Within r2SCAN+rVV10, the reaction Se-Se + H2 → Se-H + H-Se of one molecule with one Se-Se bond in As2Se3 in non-crystalline form (at one 2.37 Å bond picked as typical, with the attacked Se bonded to 1 Se and 1 As, and the leaving Se to 1 Se and 1 As at an angle of 101° to the bond, before the molecule comes) (remark: a learned potential made the glass) is found to have a Bader effective charge of the Se being attacked of -0.18 e and a Bader charge of the leaving selenium of -0.18 e.
The reaction Se-Se + HBr → Se-Br + H-Se of one molecule with one Se-Se bond in GeSe2 in non-crystalline form (at one 2.35 Å bond picked as typical, with the attacked Se bonded to 1 Se and 1 Ge, and the leaving Se to 1 Se and 1 Ge at an angle of 91° to the bond, before the molecule comes) was studied in r2SCAN+rVV10 (remark: a learned potential made the glass), where its Bader effective charge of the Se being attacked equals -0.24 e and its Bader charge of the leaving selenium equals -0.24 e.